DFT results

tetragonal CuAg2SbTe4 in I-42m, No. 121
functional: r2SCAN+rVV10
formation energy from the elements: -0.01 eV/atom

tetragonal ordered TiGe0.5Si1.5 in P4/nmm, No. 129
functional: AM05
DOS within ~0.4 eV of EF: 0.803 states/eV per atom